As₂SSe₂ [R-3m], 2D sheet, 2-layer slab / HSEsol / computed lowest direct band-gap energy E_dir 1.170 eV
Au₃In₂Bi₂ [C2/m] / SG4 / D(E) averaged from about 0.2 eV below to about 0.2 eV above E_F 0.411 states/eV per atom